{"formula": "short-circuited SrVO3/BaTiO3/SrVO3 (001) capacitor with a tetragonal P4mm film and SrO-terminated electrodes", "case": "17 cation planes thick, ending in TiO2, cubic perovskite SrVO3 strained to fit the film, abrupt single-domain model, planes counted from the interface that the polarization points away from", "xc": "r2SCAN+rVV10", "remark": "not checked against measurements", "N(E_F) in cation plane 1 [per eV per cation]": 0.070, "N(E_F) in cation plane 2 [per eV per cation]": 0.00089, "N(E_F) in cation plane 3 [per eV per cation]": 0.0077, "N(E_F) in cation plane 4 [per eV per cation]": 8.9e-05, "N(E_F) in cation plane 5 [per eV per cation]": 0.00096, "N(E_F) in cation plane 6 [per eV per cation]": 1.5e-05}
{"formula": "(110)Si/SiO2 structure", "case": "Si atom (bonded to 1 H at 1.52 Å, 1 O at 1.72 Å and 3 Si at 2.35 to 2.43 Å; bonded to the added H; 0.5 Å into the Si from the interface) at interstitial H (charge -1; 0.1 Å into the Si from the interface) in a stack", "xc": "HSE", "remark": "one small model of the interface", "IAO atomic charge of silicon in the electronic ground state [e]": 0.48}
{"formula": "gas-phase reaction ZnMeCl → ZnCl + Me", "xc": "PBE0-D3(BJ)", "reactant Zn-C distance to the leaving group [Å]": 1.910, "total Wiberg-Mayer bond order to the leaving ligand": 0.66, "relaxed force constant of the bond that breaks [N/m]": 242, "net Bader charge on the leaving group in the reactant [e]": -0.32, "non-ZPE-corrected dissociation energy to fragments in their unrelaxed geometries [kJ mol⁻¹]": 350}
{"formula": "Cu2O(100) with 5.6 bridging OH/nm² (model of native copper oxide)", "case": "reaction O-H* + MoCp2H2 → O-MoH(C5H5)2* + H2 (MoCp2H2 = bis(cyclopentadienyl)dihydridomolybdenum), 1.43 nm² cell", "xc": "HSE06-D3(BJ)//r2SCAN+rVV10", "remark": "r2SCAN+rVV10 missed its lab check on barriers; a higher saddle may lie on the way; an unconfirmed saddle", "E_a from the adsorbed state [eV]": 2.72, "saddle-point energy relative to the isolated reactants [eV]": 1.54}
{"formula": "H-terminated Si(100)-(2×1), one H per dimer atom", "case": "etch step (*Si)2(*SiH)Si(OH) + H2O(g) → (*Si)2Si(OH)2 + *SiH2 (H2O breaking the Si-Si dimer bond), 1.18 nm² cell", "xc": "RPBE//r2SCAN+rVV10", "remark": "not checked against measurements", "ΔE_ads before reaction (negative if bound) [eV]": -0.16, "energy of the product relative to the separated reactants [eV]": -0.39}
{"formula": "otherwise clean Si(001)-2×1, with one P atom just under the site", "case": "reaction SiH2Cl* → SiH2* + Cl* (decomposition of an adsorbed fragment; the group's Cl moves to a surface Si atom that is three or more bonds from its site, and its Si atom bonds to a surface Si atom that is two bonds from its site) at the two atoms of one dimer (Si-SiH2Cl and Si-Cl), 2.36 nm² cell", "xc": "rev-vdW-DF2//r2SCAN+rVV10", "remark": "not checked against measurements; a state with two lone dangling bonds may have a lower, spin-polarized form; its electronic state is in doubt", "reaction energy ΔE [eV]": -0.62}
{"formula": "Pca2_1 Hf0.5Zr0.5O2 (010) slab in vacuum (6 cation layers)", "case": "polar axis c, Hf and Zr in alternate planes, with 2 HF taken up on each face per 27 Å² cell", "xc": "r2SCAN+rVV10", "remark": "not checked against measurements; sensitive to the arrangement of H; the k-mesh can miss a band edge", "ionization energy averaged over both surfaces [eV]": 7.99, "electron affinity E_vac − E_C (avg. of both sides) [eV]": 3.37, "calculated energy gap (counting any surface states) [eV]": 4.62}
{"formula": "amorphous SiO2 with an OH coverage of 4.1 nm⁻²", "case": "etch step (*O)3SiF + H(g) → (*O)2SiF• + *OH (H• breaking the Si-O back bond, from the O side), at a site where one Si atom starts bonded to F at 1.58, O at 1.60, O at 1.61, O at 1.63 Å, 1.45 nm² cell", "xc": "r2SCAN+rVV10", "remark": "one patch of a glass that a learned potential made; one site of one small amorphous model; the reference surface relaxed to a lower form; the surface is metastable, as it has a lower form", "q_TS(O) of the reacting atom (Bader) [e]": -1.56, "q_TS(Si) of the reacting atom (Bader) [e]": 3.13, "q_TS(H) of the reacting atom (Bader) [e]": 0.21}
{"formula": "polar orthorhombic (Pca21) Hf0.5Zr0.5O2", "case": "(111) film at 0% biaxial strain, one quasi-random Hf16Zr16O64 cell, single domain, axis 1 the long one and 3 along the polarization as counted from fluorite", "xc": "r²SCAN", "remark": "not checked against measurements", "elastic stiffness C44 [GPa]": 92, "elastic stiffness C55 [GPa]": 89, "elastic stiffness C66 [GPa]": 130}
{"formula": "amorphous multicomponent oxide with In, Ga and Zn cations in a mole ratio of 1:3:6", "case": "O atom (neighbours Ga at 1.82 Å (which has 3 O), Zn at 1.97 Å (5 O), In at 2.04 Å (5 O); 3.41 Å from the defect) at an O vacancy holding one H (charge 0; as H on metal; the missing O was bonded to 1 In, 2 Ga and 1 Zn; nearest metals Ga at 1.7 Å, Ga at 1.9 Å, Zn at 1.9 Å, In at 2.6 Å and Ga at 3.2 Å)", "xc": "HSE06 on r2SCAN geometries", "remark": "not checked against measurements; a learned potential made the glass; this form is never the stable one in HSE06", "¹⁷O isotropic hyperfine coupling constant [MHz]": -25.3, "¹⁷O hyperfine coupling A_xx (smallest-magnitude principal value) [MHz]": -13.5, "principal ¹⁷O hyperfine coupling constant of intermediate magnitude [MHz]": -14.2, "oxygen-17 principal hyperfine parameter A of largest magnitude [MHz]": -48.4}
{"formula": "reaction 3 Rh(acac)3(g) + 4/3 Si3H8(g) → Rh3Si4(s) + 9 CH3CCH(g) + 63/8 CH2CO(g) + 9/4 CO2(g) + 16/3 H2(g) + 45/8 H2O(g)", "case": "acac: acetylacetonate", "xc": "ωB97M(2) with measured sublimation enthalpies and rev-vdW-DF2's formation energy of the solid", "remark": "the same calculation in ωB97M-V missed its lab check", "reaction enthalpy at 298 K [eV]": 18.49}
{"formula": "Ti single atom + V_S(top) in free-standing 1H-MoS2 monolayer", "case": "where it lands from above, in a periodic sheet of 80 atoms", "xc": "r2SCAN+rVV10", "HOMO energy referenced to vacuum at the atom-bearing face [eV]": -5.47, "lowest unoccupied level relative to vacuum on the atom side [eV]": -4.15}
{"formula": "SiGe (F-43m) at 6.25% Ga occupancy of the Si site (1.5×10²¹ Ga atoms per cm³)", "case": "ordered alloy, periodic array of neutral dopants, at the undoped r2SCAN lattice, no spin-orbit coupling", "xc": "HSE06 on r2SCAN geometries", "remark": "this method missed its lab check", "calculated carrier-induced bandgap shift at matched hole density (undoped host, uniform neutralising background) [eV]": 0.002, "conductivity effective mass of the undoped host with an equal hole concentration in jellium [m0]": 0.348, "unscreened intraband plasma energy ħω_p of the undoped host cell charged with an equal number of holes in jellium [eV]": 2.41}
{"formula": "a shorted capacitor of polar (Pca21) Hf0.5Zr0.5O2 (001) between W(110) electrodes", "case": "8 cation planes thick, ordered alloy, bcc W strained to fit the film, abrupt single-domain model, polarization counted from cubic fluorite, with 1/2 O removed for each outermost cation at its top interface, polarized away from the top interface", "xc": "spin-polarized r2SCAN+rVV10 on geometries relaxed without spin", "remark": "not checked against measurements; includes any change in the interface's reconstruction", "ΔE vs. stoichiometric interface (ref. O2, 0 K, no correction) [eV per O removed]": 4.48}
{"formula": "amorphous In-Ga-Zn oxide (In:Ga:Zn = 1:2:1)", "case": "Ga atom (bonded to 4 O; to 5 O without the defect; 2.19 Å from the defect) at an O vacancy holding two H (charge +2; as one H on metal and a hydroxyl; the missing O was bonded to 1 In, 2 Ga and 1 Zn; nearest metals Ga at 1.7 Å, Ga at 2.2 Å, In at 2.4 Å, Zn at 2.5 Å and Zn at 3.6 Å)", "xc": "r²SCAN", "remark": "such values missed their lab check; a learned potential made the glass; the sign means little, as η is near 1", "⁷¹Ga quadrupolar coupling constant C_Q [MHz]": 18.6, "η_Q": 0.99}
{"formula": "Au adatom on suspended single-layer 1H-MoS2 with a single Nb_Mo substitution", "xc": "r2SCAN+rVV10", "remark": "this method missed its lab check", "adsorption energy at the most stable site, relative to the isolated atom (positive = bound) [eV]": 1.88, "energy at the top of the pass-through barrier, relative to the atom far from the sheet [eV]": 4.28, "ΔE at the most stable site vs. bulk Au [eV]": 1.94, "energy relative to bulk Au at the transition state for passing through [eV]": 8.09, "ΔE_min (ref. adatom on pristine sheet) [eV]": -0.84, "E_TS for penetration vs. adatom on the pristine sheet [eV]": 5.32}
{"formula": "wurtzite Al0.75Sc0.25N with 16.7% La on the cation sublattice", "case": "(0001) film at -1% biaxial strain, one quasi-random Al28Sc12La8N48 cell", "xc": "LDA", "remark": "not checked against measurements", "longitudinal acoustic velocity along c (open circuit) [km/s]": 7.56}
{"formula": "the reaction MoO(CH3)F3* + H* → MoOF3* + CH4* on Mo(110)", "xc": "rev-vdW-DF2", "remark": "this method puts whole depositions too far uphill", "ΔE_rxn (species adsorbed separately) [eV]": 0.10}
{"formula": "wurtzite AlN carrying Mg on the cation sublattice at 8.33% site occupancy and O on the anion sublattice at 8.33% site occupancy", "case": "stress-free, one quasi-random Al44Mg4N44O4 cell", "xc": "HSE", "remark": "not checked against measurements", "a-axis lattice parameter [Å]": 3.121, "c-axis lattice parameter [Å]": 4.977}
{"formula": "Hf-alloyed SrTiO3 perovskite with 1 Hf on the Ti sublattice per 4 formula units", "case": "(001) film at +1% biaxial strain, space group P1", "xc": "DD-PBE0 on r2SCAN+rVV10 geometries", "remark": "not checked against measurements; for one orientation of the dopants", "calculated energy gap [eV]": 4.17}
{"formula": "amorphous TiO2 with 4.1 OH/nm²", "case": "reaction O-H* + Hf(NMe2)4 → O-Hf(NMe2)3* + HNMe2 (Hf(NMe2)4 = tetrakis(dimethylamido)hafnium) at a full inhibitor layer of aniline (bound by aniline + OH* → C6H6N* + H2O; 2.7 per nm²), 1.46 nm² cell, gas at 10 Pa", "xc": "transition-state theory on rev-vdW-DF2//r2SCAN+rVV10", "remark": "not checked against measurements; a surface atom is drawn up, over an unknown barrier; one patch of a glass that a learned potential made; with estimated vibrations", "common logarithm of the net per-site reaction rate in s⁻¹ at 150 °C, competition from other reactions ignored": 0.7, "common logarithm of the net per-site reaction rate in s⁻¹ at 250 °C, competition from other reactions ignored": 1.3, "common logarithm of the net per-site reaction rate in s⁻¹ at 350 °C, competition from other reactions ignored": 0.0}
{"formula": "amorphous In-Ga-Zn oxide (In:Ga:Zn = 2:1:2)", "case": "Zn atom (bonded to 3 O; to 4 O without the defect; 1.76 Å from the defect) at an O vacancy (charge +2; the missing O was bonded to 1 In and 3 Zn; nearest metals Zn at 1.8 Å, Zn at 2.7 Å, In at 3.1 Å, Zn at 3.5 Å and Ga at 3.6 Å)", "xc": "r²SCAN", "remark": "not checked against measurements; a learned potential made the glass; includes a lasting rearrangement of the glass; without the cell's charged background, about 0.2 eV higher per unit of positive charge; with the core hole its sign may differ", "initial-state Zn 1s core-level binding energy shift relative to the Zn average in the defect-free film [eV]": 0.54, "initial-state chemical shift of the Zn 1s XPS binding energy from the same atom's defect-free value [eV]": 0.56}
{"formula": "reaction cyclo[C(CH2CH3)(SiCl)CHCHCHCH]* → cyclo[C(CH2CH3)(Si)CHCHCHCH]* + Cl* on Ni/Si-terminated NiSi(010) (axes b < a < c)", "xc": "harmonic transition-state theory on rev-vdW-DF2", "remark": "this method missed its lab check on barriers", "log10 of the forward rate coefficient in s⁻¹ at 200 °C": 9.8, "log10 of the forward rate coefficient in s⁻¹ at 300 °C": 10.3, "log10 of the forward rate coefficient in s⁻¹ at 400 °C": 10.7, "base-10 logarithm of the per-site reverse rate constant in s⁻¹ at 300 °C and unit coverages": 9.7}
{"formula": "Mo(CO)6 on a free-standing WSe2 monolayer", "case": "coverage 0.66 per nm², intact", "xc": "ωB97M-V//r2SCAN+rVV10", "remark": "not checked against measurements", "adsorption energy (negative if bound) [eV]": -0.44}
{"formula": "O loss from adsorbed MoO(OH)Cl to give Mo(OH)Cl* and O* on β-Mo2N(001) with Mo/N termination", "xc": "r2SCAN+rVV10//rev-vdW-DF2", "remark": "the same calculation in rev-vdW-DF2 missed its lab check", "activation barrier relative to the adsorbed reactant [eV]": 1.33}
{"formula": "amorphous multicomponent oxide with In, Ga and Zn cations in a mole ratio of 3:1:2", "case": "O atom (bonded to 2 In and 1 Ga; 2.78 Å from the defect) at interstitial H (charge -1; as H on metal; nearest metals Zn at 1.8 Å, In at 1.9 Å, In at 2.8 Å, Zn at 3.1 Å and Ga at 3.3 Å)", "xc": "LAK on r2SCAN geometries", "remark": "such values missed their lab check; a learned potential made the glass; usually not the lowest form at this charge", "nuclear quadrupole coupling constant C_Q of ¹⁷O [MHz]": 4.34}
{"formula": "Au", "sg": "Fm-3m", "case": "hop of a single Ag impurity into an adjacent Au vacancy, 2.92 Å jump with fractional vector 0, 0.5, 0.5", "xc": "r2SCAN + a wind-force scattering model", "remark": "this method missed its lab check; the calculated sign isn't robust", "K (= Z*_w·ρ, j ∥ jump direction, negative along the electron flow) [μΩ·cm]": -14}
{"formula": "atomic H adsorbed on Ru(0001) precovered with 11.8 F per nm²", "case": "1.02 nm² cell", "xc": "rev-vdW-DF2", "remark": "this method missed its lab check on clean surfaces", "reaction energy of formation from gaseous H2 [eV]": 0.18, "change in adsorption energy relative to the clean surface (positive = weaker binding) [eV]": 0.79}
{"formula": "Al substituting for Ru at the Σ7 (321)[-111] symmetric tilt grain boundary in CsCl-type RuAl", "case": "one antisite atom per 1.00 nm²", "xc": "r²SCAN", "remark": "not checked against measurements; the host has moments that may be an artifact", "ΔW_sep per antisite atom (Rice-Wang, negative for embrittlement), antisite atom in its lowest-energy site on either fracture surface [eV]": -1.05, "change in W_sep per unit area, antisite at its most stable site on whichever fracture surface it prefers [J m-2]": -0.17, "free-surface segregation energy of an antisite atom from a substitutional site in bulk RuAl to its most stable site on either fracture surface (negative if bound) [eV]": -1.65}
{"formula": "monoclinic HfO2", "sg": "P2_1/c", "case": "Al_{i}, in the lowest form on its migration path", "xc": "GGA-PBEsol", "remark": "not checked against measurements", "trace of the relaxation volume tensor for q = +3, E_F at the VBM [Å3]": 5.6, "relaxation volume for q = +3, E_F at the CBM [Å3]": 10.1}
{"formula": "SiON wet-etch step in which F⁻ cleaves the Si-N bond of the model cluster Si(NHSiH3)(OSiH3)(OH)-NHSiH3 in water", "case": "3 further explicit waters, etchant at 1 mol/L, associative path", "xc": "ωB97M-V/C-PCM//B3LYP-D4", "remark": "this method missed its lab check; the change with temperature is unreliable; ωB97M-V's Si-N barriers are far below those from measured etch rates", "log10 of the per-bond transition state theory rate in s⁻¹ at 80 °C in 1 M etchant": 1.6}
{"formula": "CH2C(O)CHNC_ads on copper (111)", "xc": "RPBE//rev-vdW-DF2", "remark": "the same calculation in rev-vdW-DF2 missed its lab check", "E_f (vs. CH4(g), NH3(g), H2O(g), H2(g)) [eV]": 9.20}